PET-OMat-S (machine-learned potential) predicts that Ga8AsN7 [P3m1] has a ΔE_mix vs. P63mc GaN and P63mc GaAs of 157.6 meV/atom. r2SCAN+rVV10 predicts that Ga6As5N [P31m] has a ΔE_mix vs. P63mc GaN and P63mc GaAs of 88.57 meV/atom.